Simulation summary

Calculations on Sb(BO3)(TeO3) (space group P21) with r2SCAN+rVV10 yield a bulk modulus K of 52 GPa.